Relaxed structures from a DFT study of Me-amd adsorbed on Al/Ru-terminated RuAl(110)

They can include metastable forms and reference structures, such as a clean host or a free molecule. Learned potentials proposed many of the starting structures, and made any amorphous part.

A slab (Al32C4H9N2Ru32), relaxed in rev-vdW-DF2 with the first 32 atoms held:
79
Lattice="10.3674 0 0 -3.4558 9.7744 0 0 0 25" pbc="T T F"
Ru 0.864 1.222 6
Al 3.456 1.222 6
Ru 6.048 1.222 6
Al 8.639 1.222 6
Al 0 3.665 6
Ru 2.592 3.665 6
Al 5.184 3.665 6
Ru 7.776 3.665 6
Ru -0.864 6.109 6
Al 1.728 6.109 6
Ru 4.32 6.109 6
Al 6.912 6.109 6
Al -1.728 8.553 6
Ru 0.864 8.553 6
Al 3.456 8.553 6
Ru 6.048 8.553 6
Al 0 0 8.116
Ru 2.592 0 8.116
Al 5.184 0 8.116
Ru 7.776 0 8.116
Ru -0.864 2.444 8.116
Al 1.728 2.444 8.116
Ru 4.32 2.444 8.116
Al 6.912 2.444 8.116
Al -1.728 4.887 8.116
Ru 0.864 4.887 8.116
Al 3.456 4.887 8.116
Ru 6.048 4.887 8.116
Ru -2.592 7.331 8.116
Al 0 7.331 8.116
Ru 2.592 7.331 8.116
Al 5.184 7.331 8.116
Ru 0.859 1.222 10.211
Al 3.456 1.222 10.203
Ru 6.053 1.222 10.21
Al 8.639 1.222 10.212
Al 0.006 3.675 10.225
Ru 2.58 3.672 10.213
Al 5.181 3.667 10.207
Ru 7.777 3.66 10.21
Ru -0.853 6.102 10.215
Ru 4.31 6.118 10.213
Al 6.912 6.109 10.203
Ru 0.874 8.544 10.215
Al 3.449 8.544 10.225
Al -1.725 8.551 10.206
Ru 6.046 8.557 10.211
Al 1.728 6.109 10.271
Ru 2.582 0.018 12.293
Ru 7.776 0.006 12.296
Al 10.36 0.005 12.348
Ru 4.328 2.425 12.293
Al 6.916 2.44 12.347
Ru 9.498 2.442 12.296
Al 1.728 2.458 12.32
Al -1.715 4.895 12.315
Al 3.491 4.862 12.298
Ru 6.068 4.885 12.293
Al 5.17 7.326 12.319
Ru 7.756 7.335 12.292
Al -0.031 7.353 12.308
Al 1.725 9.76 12.315
Ru 0.89 4.92 12.436
Ru 2.57 7.295 12.435
N 1.087 5.131 14.497
N 2.439 7.041 14.497
H -0.331 3.598 14.682
H 3.415 8.887 14.678
C 1.823 6.044 15.151
C 0.384 4.135 15.319
C 3.145 8.037 15.317
H 1.081 3.384 15.735
H 4.083 7.63 15.737
H -0.178 4.602 16.144
H 2.515 8.416 16.14
C 1.968 5.939 16.654
H 1.927 4.896 16.985
H 2.918 6.36 16.995
H 1.158 6.483 17.169

A slab (Al32C4H9N2Ru32), relaxed in rev-vdW-DF2 with the first 32 atoms held:
79
Lattice="10.3674 0 0 -3.4558 9.7744 0 0 0 25" pbc="T T F"
Ru 0.864 1.222 6
Al 3.456 1.222 6
Ru 6.048 1.222 6
Al 8.639 1.222 6
Al 0 3.665 6
Ru 2.592 3.665 6
Al 5.184 3.665 6
Ru 7.776 3.665 6
Ru -0.864 6.109 6
Al 1.728 6.109 6
Ru 4.32 6.109 6
Al 6.912 6.109 6
Al -1.728 8.553 6
Ru 0.864 8.553 6
Al 3.456 8.553 6
Ru 6.048 8.553 6
Al 0 0 8.116
Ru 2.592 0 8.116
Al 5.184 0 8.116
Ru 7.776 0 8.116
Ru -0.864 2.444 8.116
Al 1.728 2.444 8.116
Ru 4.32 2.444 8.116
Al 6.912 2.444 8.116
Al -1.728 4.887 8.116
Ru 0.864 4.887 8.116
Al 3.456 4.887 8.116
Ru 6.048 4.887 8.116
Ru -2.592 7.331 8.116
Al 0 7.331 8.116
Ru 2.592 7.331 8.116
Al 5.184 7.331 8.116
Ru 0.839 1.227 10.208
Al 3.445 1.205 10.192
Ru 7.789 3.644 10.244
Al 0.013 3.677 10.201
Ru 2.604 3.667 10.2
Al 5.196 3.679 10.205
Ru -0.863 6.109 10.217
Al 1.728 6.103 10.203
Ru 4.31 6.116 10.21
Al 6.913 6.102 10.206
Ru 0.864 8.534 10.186
Ru 6.044 8.546 10.213
Al -1.732 8.551 10.21
Al 3.469 8.573 10.222
Ru 6.055 1.246 10.25
Al 8.627 1.197 10.267
Al 1.694 9.734 12.246
Ru 2.582 -0.001 12.29
Al 1.738 2.445 12.292
Ru 4.29 2.45 12.264
Al -1.718 4.885 12.343
Ru 0.889 4.908 12.294
Al 3.471 4.893 12.333
Ru 6.06 4.887 12.299
Al -0.002 7.338 12.343
Ru 2.591 7.321 12.291
Al 5.184 7.345 12.342
Ru 7.773 7.318 12.308
Al 6.908 9.745 12.317
Ru -0.814 2.439 12.351
Ru 4.31 9.766 12.42
Al 6.915 2.456 12.484
N 7.233 1.362 14.201
H 5.141 1.206 14.398
N 9.35 2.309 14.417
H 0.535 3.635 14.841
C 8.365 1.615 14.95
C 6.046 1.028 15.014
C 0.078 2.74 15.286
H 2.569 9.748 15.334
H 0.865 1.965 15.355
H 5.961 1.691 15.89
H -0.271 2.993 16.299
C 8.45 1.092 16.361
H 7.851 0.181 16.468
H 9.487 0.852 16.622
H 8.077 1.826 17.095

A slab (Al32C4H9N2Ru32), relaxed in rev-vdW-DF2 with the first 32 atoms held:
79
Lattice="10.3674 0 0 -3.4558 9.7744 0 0 0 25" pbc="T T F"
Ru 0.864 1.222 6
Al 3.456 1.222 6
Ru 6.048 1.222 6
Al 8.639 1.222 6
Al 0 3.665 6
Ru 2.592 3.665 6
Al 5.184 3.665 6
Ru 7.776 3.665 6
Ru -0.864 6.109 6
Al 1.728 6.109 6
Ru 4.32 6.109 6
Al 6.912 6.109 6
Al -1.728 8.553 6
Ru 0.864 8.553 6
Al 3.456 8.553 6
Ru 6.048 8.553 6
Al 0 0 8.116
Ru 2.592 0 8.116
Al 5.184 0 8.116
Ru 7.776 0 8.116
Ru -0.864 2.444 8.116
Al 1.728 2.444 8.116
Ru 4.32 2.444 8.116
Al 6.912 2.444 8.116
Al -1.728 4.887 8.116
Ru 0.864 4.887 8.116
Al 3.456 4.887 8.116
Ru 6.048 4.887 8.116
Ru -2.592 7.331 8.116
Al 0 7.331 8.116
Ru 2.592 7.331 8.116
Al 5.184 7.331 8.116
Ru 0.864 1.224 10.224
Al 3.465 1.226 10.247
Ru 6.033 1.218 10.213
Al 8.628 1.216 10.207
Al 0.009 3.678 10.227
Ru 2.588 3.653 10.235
Al 5.181 3.652 10.225
Ru 7.78 3.67 10.2
Ru -0.851 6.111 10.209
Al 1.727 6.099 10.231
Ru 4.335 6.12 10.185
Al 6.924 6.12 10.21
Al -1.735 8.547 10.191
Ru 0.86 8.551 10.217
Al 3.451 8.553 10.205
Ru 6.042 8.553 10.211
Al 5.146 0.02 12.339
Al 10.326 0.025 12.32
Al 6.892 2.44 12.289
Ru 9.426 2.479 12.276
Al -1.733 4.932 12.306
Al 3.476 4.948 12.251
Ru 6.066 4.912 12.278
Al 0.053 7.247 12.337
Al 5.206 7.332 12.343
Ru -2.567 7.369 12.313
Ru 2.623 7.357 12.306
Ru -0.884 9.673 12.292
Ru 4.285 9.756 12.304
Al 1.765 2.331 12.367
Ru 4.33 2.478 12.433
Ru 0.87 4.817 12.384
N 1.476 3.324 14.052
H -0.44 2.4 14.276
N 3.786 3.242 14.36
C 2.605 3.624 14.803
C 0.287 3.016 14.871
H 5.695 2.718 15.031
H 5.419 4.475 14.952
C 4.953 3.503 15.213
H -0.247 3.911 15.221
H 0.551 2.373 15.73
C 2.432 4.391 16.089
H 1.464 4.906 16.092
H 3.218 5.15 16.194
H 4.696 3.498 16.283
H 2.476 3.734 16.973

A slab (Al32C4H9N2Ru32), relaxed in rev-vdW-DF2 with the first 32 atoms held:
79
Lattice="10.3674 0 0 -3.4558 9.7744 0 0 0 25" pbc="T T F"
Ru 0.864 1.222 6
Al 3.456 1.222 6
Ru 6.048 1.222 6
Al 8.639 1.222 6
Al 0 3.665 6
Ru 2.592 3.665 6
Al 5.184 3.665 6
Ru 7.776 3.665 6
Ru -0.864 6.109 6
Al 1.728 6.109 6
Ru 4.32 6.109 6
Al 6.912 6.109 6
Al -1.728 8.553 6
Ru 0.864 8.553 6
Al 3.456 8.553 6
Ru 6.048 8.553 6
Al 0 0 8.116
Ru 2.592 0 8.116
Al 5.184 0 8.116
Ru 7.776 0 8.116
Ru -0.864 2.444 8.116
Al 1.728 2.444 8.116
Ru 4.32 2.444 8.116
Al 6.912 2.444 8.116
Al -1.728 4.887 8.116
Ru 0.864 4.887 8.116
Al 3.456 4.887 8.116
Ru 6.048 4.887 8.116
Ru -2.592 7.331 8.116
Al 0 7.331 8.116
Ru 2.592 7.331 8.116
Al 5.184 7.331 8.116
Ru 0.87 1.221 10.197
Al 3.448 1.225 10.214
Ru 6.043 1.21 10.189
Al 8.649 1.239 10.197
Al 5.186 3.646 10.188
Al 0.004 3.659 10.206
Ru 7.781 3.685 10.207
Ru -0.852 6.115 10.201
Al 1.739 6.122 10.195
Al -1.749 8.531 10.221
Al 3.441 8.54 10.197
Ru 0.847 8.562 10.206
Ru 6.036 8.552 10.225
Ru 2.594 3.683 10.25
Ru 4.342 6.087 10.271
Al 6.925 6.11 10.268
Al 5.118 0.033 12.346
Al 10.344 0.026 12.294
Ru 7.708 0.065 12.261
Ru -0.853 2.445 12.306
Ru 4.315 2.443 12.271
Al 6.935 2.42 12.294
Al -1.639 4.887 12.296
Ru 0.935 4.887 12.284
Al -0.091 7.305 12.34
Ru 2.472 7.386 12.294
Al 5.03 7.454 12.312
Ru -0.907 9.744 12.289
Al 1.733 2.422 12.358
Ru 6.162 4.738 12.388
Ru 7.699 7.305 12.423
Al 3.526 5.018 12.484
N 6.052 7.103 13.903
N 4.831 5.003 14.08
C 6.036 5.712 14.262
H 3.805 3.207 14.538
H 5.771 9.042 14.685
C 4.567 3.873 14.994
C 6.007 8.031 15.055
H 5.456 3.267 15.213
H 7.873 5.922 15.344
H 7.234 4.273 15.386
C 6.949 5.331 15.413
H 6.966 8.077 15.594
H 5.206 7.728 15.752
H 4.141 4.256 15.939
H 6.472 5.537 16.388

A slab (Al32C4H9N2Ru32), relaxed in rev-vdW-DF2 with the first 32 atoms held:
79
Lattice="10.3674 0 0 -3.4558 9.7744 0 0 0 25" pbc="T T F"
Ru 0.864 1.222 6
Al 3.456 1.222 6
Ru 6.048 1.222 6
Al 8.639 1.222 6
Al 0 3.665 6
Ru 2.592 3.665 6
Al 5.184 3.665 6
Ru 7.776 3.665 6
Ru -0.864 6.109 6
Al 1.728 6.109 6
Ru 4.32 6.109 6
Al 6.912 6.109 6
Al -1.728 8.553 6
Ru 0.864 8.553 6
Al 3.456 8.553 6
Ru 6.048 8.553 6
Al 0 0 8.116
Ru 2.592 0 8.116
Al 5.184 0 8.116
Ru 7.776 0 8.116
Ru -0.864 2.444 8.116
Al 1.728 2.444 8.116
Ru 4.32 2.444 8.116
Al 6.912 2.444 8.116
Al -1.728 4.887 8.116
Ru 0.864 4.887 8.116
Al 3.456 4.887 8.116
Ru 6.048 4.887 8.116
Ru -2.592 7.331 8.116
Al 0 7.331 8.116
Ru 2.592 7.331 8.116
Al 5.184 7.331 8.116
Ru 0.861 1.219 10.212
Ru 6.036 1.224 10.245
Al 8.636 1.223 10.207
Al -0.019 3.669 10.201
Ru 2.584 3.67 10.207
Al 5.174 3.661 10.177
Ru 7.77 3.667 10.211
Ru -0.883 6.104 10.188
Al 1.715 6.112 10.199
Ru 4.321 6.112 10.202
Al 6.906 6.108 10.222
Ru 6.057 8.548 10.208
Al -1.712 8.58 10.23
Ru 0.872 8.57 10.249
Al 3.47 8.556 10.2
Al 3.453 1.218 10.279
Al 1.658 2.489 12.219
Al 0.058 0.015 12.339
Al 6.918 2.381 12.349
Ru 9.475 2.459 12.306
Ru 6.02 4.804 12.287
Ru 0.821 4.909 12.292
Al 3.427 4.884 12.322
Ru -2.56 7.342 12.305
Al 0 7.327 12.263
Ru 2.666 7.267 12.27
Ru 4.421 9.725 12.294
Ru 4.3 2.485 12.444
Al 8.595 4.905 12.352
Al 5.253 7.266 12.357
Al 1.884 9.703 12.352
Ru 2.631 0.061 12.49
N 2.817 1.788 13.9
N 0.816 9.719 13.939
C 4.161 1.372 14.211
H 1.046 2.714 14.648
H 0.846 7.785 14.763
C 2.033 2.382 15.012
C 0.742 8.827 15.105
H 5.892 1.562 15.443
H 2.551 3.255 15.438
C 4.845 1.898 15.451
H 4.846 2.995 15.467
H -0.223 8.923 15.63
H 1.88 1.616 15.79
H 1.566 9.03 15.809
H 4.372 1.528 16.38
